Simulation summary

V_Si plus added H close to the interface between Si₄O₅N₂ and Si(001), 3.4 Å on the silicon side of interface no. 1; r2SCAN (remark: one site in one model; one charge is only metastable; the same calculation in HSE06 missed its lab check); (+1/0) charge transition level above the Si VBM -0.08 eV; (-1/-2) charge transition level above the Si VBM 1.01 eV
interstitial Si near the interface of HfO2/SiO2 on Si(001), 1.7 Å into the amorphous SiO2 from interface 2, the first interface of SiO2 with HfO2, bonded to 2 O at charge +2, bonded to 3 O + 1 Si at charge 0; r2SCAN (remark: one site in one model; one charge is only metastable; includes a wider rearrangement of the stack; the defect moves or rebonds away from this site; not converged with the cell's size; the same calculation in HSE06 missed its lab check); (+1/0) charge transition level above the Si VBM 1.25 eV
a Si vacancy near the interface of Si2N2O on Si(001), 3.5 Å into the Si from interface 1; TASK (remark: one site in one model; a nearby site is lower; a lower state of another sort isn't counted; a broken-symmetry spin state; the same calculation in HSE06 missed its lab check); (0/-1) charge transition level above the Si VBM 0.50 eV; (-1/-2) charge transition level above the Si VBM 0.91 eV
Si vacancy near the HfO₂/Si(001) interface, 1.6 Å into the Si from interface 2, the lower (001) face of Si against HfO2, at a site bonded to 4 Si; HISS (remark: one site in one model; the defect moves or rebonds away from this site; includes a wider rearrangement of the stack; not converged with the cell's size; the same calculation in HSE06 missed its lab check); (+2/+1) charge transition level above the Si VBM 0.42 eV
oxygen vacancy near the SiO₂/Si(110) interface, a-SiO₂ side, 3.4 Å from interface 2, site with 2 Si nearest neighbors; TASK (remark: one site in one model; one charge is only metastable; the carrier is trapped on other atoms nearby; its rebonding leaves an atom further out short of a bond; the same calculation in HSE06 missed its lab check); (+1/0) charge transition level above the Si VBM -1.46 eV
N on the Si site near the interface of Si₃N₄ on Si(001), 2.1 Å on the silicon side of interface no. 1; r2SCAN (remark: one site in one model; includes a wider rearrangement of the stack; the same calculation in HSE06 missed its lab check); (+1/0) charge transition level above the Si VBM 0.29 eV; (0/-1) charge transition level above the Si VBM 0.68 eV